Computed values

(0 0 1)-oriented GeSe<sub>2</sub>S surface (P-1, triclinic) / r2SCAN meta-GGA / E<sub>surf</sub>: 0.04 J m⁻²
CuGaAl<sub>2</sub>O<sub>5</sub> (P3m1, trigonal) / r2SCAN meta-GGA / magnetic moment: 0.00 μ_B/atom
MgPNS2 (P41) / r2SCAN+rVV10 / magnetic moment: 0.00 μ_B/atom
Sr<sub>3</sub>V<sub>5</sub>O<sub>12</sub> (Ia-3d, cubic) / r2SCAN+U / average volume per atom: 12.9 A^3/atom
CoO (Fm-3m, cubic) / r2SCAN+U / crystal density: 6.43 g/cc / decomposition energy (negative if stable): 8 meV atom⁻¹ [lab value: CoO (fcc, Fm-3m): density = 6.45 g/cm³]
YCu<sub>3</sub>O<sub>6</sub> (Ia-3, cubic) / r2SCAN meta-GGA / average volume per atom: 11.4 A^3/atom
Cu<sub>2</sub>PSe<sub>4</sub>F (C2/m, monoclinic) / r2SCAN+rVV10 / magnetic moment: 0.00 μ_B/atom
(1 0 2)-oriented LaCrCoSi<sub>2</sub> surface (P4/nmm, tetragonal) / DFT (PBEsol) / work function Φ: 4.06 eV